First-principles data

At the HSE06 level, chalcopyrite MgSnAs<sub>2</sub> in I-42d, No. 122 shows a computed lowest direct bandgap of 1.24 eV.